potassium bromoplatinite [P4/mmm, #123] by DFT-PBE -> computed bandgap 1.46 eV
ZnMn₂(BO₃)₂ [P2₁2₁2, #18] by DFT (r2SCAN) -> computed bandgap 2.44 eV